CdZn2STe2 in C222, -2% biaxial strain in the (001) plane | r²SCAN | theoretical smallest direct gap 0.432 eV
LaFeO₃ (lanthanum iron oxide) in Imma, No. 74 | GGA-PBEsol | net moment 0.0 μB/atom; vs experiment: LaFeO3 (orthorhombic perovskite, Pnma): saturation moment per atom = 0.0088 μB (single crystal, in a saturating field, weak ferromagnetic moment of canted antiferromagnet, bulk)
Au₂SnBi intermetallic in Pmmn, No. 59 | rMS-RPBEl (remark: doubtful: it includes the strain energy of another functional's geometry) | energy relative to the Cm structure -3.36 meV/atom
Rh₃IrAl₄ intermetallic in P4/mmm, No. 123, ε_biax = -1% in the (110) plane | r²SCAN | volume 13 Å³/atom
ZrCoGe (zirconium cobalt germanide) in Pnma, No. 62, ε_biax = +0.5% in the (001) plane | r²SCAN | density of states within about 0.4 eV of the Fermi level 0.669 states/eV per atom | energy relative to the unstrained cell 0.639 meV/atom | mean in-plane stress, positive in tension 1.276 GPa
Si7Ge2Sn5 in R3m, at 3 GPa | MACE-MPA-0 (machine-learned potential) | volume 25 Å³/atom
InMoIr₂ intermetallic in P4/mmm, No. 123 | WC+SOC | density of states within about 0.2 eV of the Fermi level 0.505 states/eV per atom | mean Fermi velocity 5.865 10⁵ m/s
LiAlC (lithium aluminum carbide) in P6₃/mmc, No. 194 | PET-OMAD-S (machine-learned potential) (remark: without LO-TO splitting) | top optical phonon 746 cm-1
ordered ZrSe₀.₂₅S₁.₂₅Te₀.₅ in P1, No. 1 | HSE06+D3(BJ) | theoretical smallest direct gap 0.424 eV
wurtzite MgS in P63mc | RPA@r2SCAN | energy relative to the zinc blende structure -7.57 meV/atom
LiNbIrIn intermetallic in F-43m, No. 216 | PBEsol+DMFT | largest lasting moment of a d shell in the paramagnet 0.000 μB | largest instantaneous moment of a d shell 1.731 μB
GeO2 in Pa-3 | vdW-DF3-opt1 | bulk modulus 260 GPa; vs experiment: GeO2 (rutile, P42/mnm): bulk modulus = 265 GPa
SrLa₂TiO₆ (strontium lanthanum titanium oxide) in R-3, No. 148, lattice fixed to that of SrLa₂SnO₆ | GGA-PBEsol | elastic Debye temperature 390.4 K
Ru₂PtAl₃ intermetallic in Cmmm, No. 65 | HISS | volume 13 Å³/atom
CsRbPtH4 in I-4m2 | GGA-PBEsol | mean electron mass 0.66 m_e
HfZr2S4Se2 in P-3m1 | TASK | onset of strong absorption (10 per μm) 2.156 eV | reflectance at 589 nm 32.91 % | refractive index at 589 nm 3.651 | extinction coefficient at 589 nm 0.371 | refractive index at 193 nm 2.442 | extinction coefficient at 193 nm 1.710
MgSc₄Al₅ intermetallic in P4/mmm, No. 123, ε_biax = +1.5% in the (001) plane | GGA-PBEsol | volume 19 Å³/atom
Ag₂HgSnSTe₃ in Cm, No. 8, ε_biax = -1.6% in the (010) plane | GW (G0W0 from r2SCAN) (remark: doubtful) | theoretical band gap 0.2 eV
NbMn₂Te₆ (niobium manganese telluride) in C2/m, No. 12, ε_biax = -1.6% in the (010) plane | rVV10 | density of states within about 0.2 eV of the Fermi level 0.450 states/eV per atom | spin polarisation near the Fermi level -36.55 % | largest spin moment on one atom 2.491 μB | energy relative to the unstrained cell 2.991 meV/atom | mean in-plane stress, positive in tension -1.206 GPa
Pb₃CdSnTe₅ (lead cadmium tin telluride) in R3m, No. 160, R3m ordering, 7% unlike pairs | GGA-PBEsol (remark: doubtful) | energy relative to the R3m order with 29% unlike pairs 0.863 meV/atom
Ce₂PdIn₈ intermetallic in P4/mmm, No. 123, at 4 gigapascals | r²SCAN | net moment 0.2 μB/atom
double perovskite Sr₂CuWO₆, ε_biax = -0.75% in the (100) plane | CHGNet 0.3.0 (machine-learned potential) | energy relative to the unstrained cell 0.723 meV/atom | mean in-plane stress, positive in tension -1.193 GPa
WRuCo in P63/mmc | PET-OMat-S (machine-learned potential) | energy of formation 0.0 eV/atom
MgTiAg₄ intermetallic in Cmmm, No. 65, -0.75% uniaxial strain parallel to [100] | HSE12 | theoretical band gap 0.0 eV